Calculated properties

We ran DFT-r2SCAN on HfGe2SiO8 (Pm, No. 6) (lattice parameters set to HfSn2SiO8 values) and found that its average electron effective mass is 0.27 m₀. When ordered Sc0.25Ga0.25Al0.5N (Cm, No. 8) (uniaxial ε_[010] = -4.5%, ε_⊥ = 0) is calculated with DFT-r2SCAN, the average electron effective mass is 0.32 m₀. When AlBN2 (Pmma, No. 51) (pressure: 4.5 GPa) is calculated with DFT-r2SCAN, the average electron effective mass is 0.47 m₀. We ran GFN1-xTB (tight binding) on ordered W0.5Mo0.5S1.25Se0.75 (Pm, No. 6) (ε_[100] = -1.2%, uniaxial) and found that its average electron effective mass is 1.05 m₀. We ran DFT-PBE on ordered Ga0.8Al0.2As (Cm, No. 8) and found that its average electron effective mass is 0.03 m₀. When Y3ReO8 (Cmcm, No. 63) is calculated with DFT-PBEsol, the average electron effective mass is 1.65 m₀. We ran r2SCAN+rVV10 on HfSn3O8 (I-42m, No. 121) (pressure: 2.5 GPa) and found that its average electron effective mass is 0.26 m₀. We ran DFT-r2SCAN on ordered Ge0.25Si0.75O2 (P3, No. 143) (pressure: 1.5 GPa) and found that its average electron effective mass is 0.60 m₀. We ran DFT-PBEsol on TiSn3S8 (R-3m, No. 166) and found that its average electron effective mass is 0.57 m₀. When ordered NaCl0.8Br0.2 (R-3m, No. 166) ((0001) biaxial strain, ε = -2.4%) is calculated with DFT (LDA), the average electron effective mass is 0.35 m₀. When Mg2AsCl (P3m1, No. 156) is calculated with PBE+D3(BJ), the average electron effective mass is 0.20 m₀. When orthorhombic magnesium silicon nitride ((100) biaxial strain, ε = -2%) is calculated with DFT-PBEsol, the average electron effective mass is 0.36 m₀. We ran SCAN on a sheet of In4Se3S (+0.8% biaxial strain in its plane) and found that its average electron effective mass is 0.21 m₀. We ran r2SCAN+rVV10 on ordered MoSe1.5Te0.5 (P3m1, No. 156) ((0001) biaxial strain, ε = -0.8%) and found that its average electron effective mass is 0.53 m₀. When HfSi3O8 (P2, No. 3) ((001) biaxial strain, ε = +0.75%) is calculated with DFT-PBE, the average electron effective mass is 0.50 m₀. As measured, unstrained SiC (phase not stated) has an electron mass of 0.6 m_e. We ran rev-vdW-DF2 on 2H-SiC (P63mc) (-2.25% uniaxial strain along [11-20]) and found that its average electron effective mass is 0.35 m₀. When Ba2ScNbO6 (Amm2, No. 38) is calculated with DFT-PBEsol (remark: doubtful), the average electron effective mass is 1.08 m₀. When B6N5P (R32, No. 155) is calculated with optB88-vdW, the average electron effective mass is 0.73 m₀. We ran DFT-PBEsol on Sr2ScTaO6 (P4/mmm, No. 123) and found that its average electron effective mass is 0.42 m₀. When cesium hexaiodoplatinate (Cs2PtI6) (Fm-3m, No. 225) (lattice parameters set to Rb2PtI6 values) is calculated with DFT-r2SCAN, the average electron effective mass is 0.36 m₀. When HfSnSSe3 (P3m1) is calculated with r2SCAN+D3(BJ), the average electron effective mass is 0.41 m₀. We ran DFT-PBE on KPbCO3F (P-6m2) and found that its average electron effective mass is 0.63 m₀. When ordered Sn0.5Ge0.5Se0.5Te0.5 (R3m, No. 160) (under +3.38% shear between [0001] and [1-100]) is calculated with DFT-PBE (remark: doubtful: the gap is so narrow that the bands may be inverted), the average electron effective mass is 0.17 m₀. When Mg4Zn3O7 (C2/m) (C2/m order with 52% unlike pairs) is calculated with DFT-PBEsol, the average electron effective mass is 0.27 m₀. When tetragonal strontium magnesium tungstate ((001) biaxial strain, ε = -1%) is calculated with DFT-PBE, the average electron effective mass is 1.25 m₀. When Ca2HfSnO6 (Amm2, No. 38) is calculated with RPBE, the average electron effective mass is 0.38 m₀. When a two-dimensional crystal of ordered Bi2Se0.5Te2.5 (ε = +2% along the shortest lattice translation, zero transverse strain) is calculated with DFT-PBE, the average electron effective mass is 0.10 m₀. When CdAl2Se2Te2 (P1, No. 1) is calculated with DFT-PBEsol, the average electron effective mass is 0.20 m₀. We ran GLLB-SC on PbSnO2 (P4mm, No. 99) (ε_[001] = +2%, uniaxial) and found that its average electron effective mass is 0.32 m₀. We ran PBE+D3(BJ) on orthorhombic mercury oxide (under +2.25% shear between [001] and [100]) (remark: doubtful) and found that its average electron effective mass is 1.25 m₀. We ran DFT-PBE on omeiite (OsAs2) ((010) biaxial strain, ε_∥ = +1.5%, ε_⊥ = 0) and found that its average electron effective mass is 0.30 m₀. We ran rev-vdW-DF2 on Al3B5N8 (Imm2, No. 44) (pressure: 4.5 GPa) and found that its average electron effective mass is 0.81 m₀.